1. α-cristobalite SiO2(101) with single silanols (one OH per surface Si) at 4.9 per nm², reaction O-HfCl(OH)2* + H2O → O-Hf(OH)3* + HCl (co-reactant's ligand exchange; following O-H* + HfCl4 → O-HfCl3* + HCl and then O-HfCl3* + H2O → O-HfCl2(OH)* + HCl and then O-HfCl2(OH)* + H2O → O-HfCl(OH)2* + HCl; the grafted Hf is bonded to one O and one OH of the surface), 1.63 nm² cell: transition-state theory on r2SCAN+rVV10 (remark: this method missed its lab check on barriers; the products lie above the transition state; the saddle may be that of another motion) log10 of the rate coefficient in s⁻¹ for crossing the barrier out of the adsorbed state at 300 °C 6.0, log10 of the rate coefficient in s⁻¹ for crossing the barrier out of the adsorbed state at 400 °C 7.0